Calculations on monoclinic Na₂LiCuF₆ (space group P2₁/c, No. 14) with r2SCAN yield an effective hole mass along the ab-plane normal of 6.0 m_0 and a hole effective mass along the a axis of 29 m_0. With r2SCAN, we obtain for monoclinic AcCrO₄F (space group C2/m, No. 12) a mh at 7° to [001] of 3.5 m_0, a hole mass 7° off the bc-plane normal of 12 m_0 and a b-axis hole mass mh,b of 37 m_0. Calculations on rhombohedral La₂Se₃ (space group R-3c, No. 167) with r2SCAN+rVV10 yield an ab-plane hole mass of 3.3 m_0 and a mh* along c of 2.0 m_0. With r2SCAN, we obtain for tetragonal Na₂YAcF₈ (space group I-4m2, No. 119) an ab-plane hole mass of 4.0 m_0 and a mh* along c of 5.3 m_0. With r2SCAN+rVV10, we obtain for triclinic C₁₀H₁₄Cl₂N₂O₂Pd (space group P-1, No. 2) a hole effective mass at 16° from the normal to the ac plane of 14 m_0, a mh at 18° to [001] of 26 m_0 and a mh at 12° to [100] of 41 m_0. With r2SCAN, we obtain for monoclinic Ba₂Ir₃O₈ (space group C2/m, No. 12) a b-axis hole mass mh,b of 1.4 m_0, a mh at 2° to [001] of 5.4 m_0 and a hole mass 2° off the bc-plane normal of 17 m_0. With r2SCAN+rVV10, we obtain for orthorhombic ordered Cs₀.₆Li₀.₄Br (space group Imm2, No. 44) a mh* along c of 0.81 m_0, a hole effective mass along the a axis of 1.7 m_0 and a b-axis hole mass mh,b of 21 m_0. Calculations on monoclinic Al₂TiI₂Br₆ (space group C2/m, No. 12) with r2SCAN+U+rVV10 yield a mh* at 27° from [10−1] of 26 m_0. Calculations on orthorhombic K₅SbO₄Br₂ (space group Amm2, No. 38) with r2SCAN+rVV10 yield a mh* along c of 2.7 m_0 and a b-axis hole mass mh,b of 3.8 m_0. Calculations on triclinic Ba₉Nb₂(N₃)N₉ (space group P-1, No. 2) with r2SCAN yield a mh* at 11° from [10−1] of 6.9 m_0, a mh* at 22° from [1−11] of 18 m_0 and a hole effective mass mh* at 8° from [010] of 30 m_0. With r2SCAN+U, we obtain for rhombohedral Li₂CrTc₃O₈ (space group R3m, No. 160) an ab-plane hole mass of 0.91 m_0 and a mh* along c of 2.0 m_0. With r2SCAN+U, we obtain for BaNi2Sn2O7 (space group I4/mmm) an ab-plane hole mass of 1.7 m_0 and a mh* along c of 34 m_0. Calculations on rhombohedral Ga₇Se₁₀ (space group R32, No. 155) with r2SCAN+rVV10 yield an ab-plane hole mass of 6.5 m_0 and a mh* along c of 4.7 m_0. With r2SCAN+U, we obtain for tetragonal Rb₂UI₅Cl (space group I4mm, No. 107) an ab-plane hole mass of 3.0 m_0 and a mh* along c of 2.8 m_0. Calculations on tetragonal HfZr₂Pt₄Sb₄ (space group I-42m, No. 121) with r2SCAN yield an ab-plane hole mass of 0.41 m_0 and a mh* along c of 3.9 m_0. Calculations on rhombohedral K₂Pd(OH)₆ (space group R-3, No. 148) with r2SCAN yield an ab-plane hole mass of 6.5 m_0 and a mh* along c of 5.6 m_0.